Computed values

## HfZrTi2Te8 (space group C2/m)
rev-vdW-DF2 results
energy relative to the composition-weighted average of ZrTiTe4 and HfTiTe4 in their P2/m forms: 0.090 meV per atom